Simulation summary

| compound | case | functional | remark | core-level W 4f binding-energy shift (relative to the same atom without the defect) [eV] |
|---|---|---|---|---|
| monoclinic HfO2(010) film with W(110) top and bottom electrodes and 5.6 × 10¹⁴ cm⁻² of extra oxygen | W atom (bonded to 10 W at 2.59 to 3.18 Å, 1 Si at 2.68 Å and 1 Hf at 3.34 Å; bonded to the added Si; in the electrode's outer plane) at Si on Hf's site (2.0 Å into the monoclinic HfO2(010) from the electrode's outer plane) in a stack | r2SCAN ΔSCF | atoms' shifts narrowly missed their lab check; one small model of the interface; includes a wider rearrangement of the stack | -0.58 |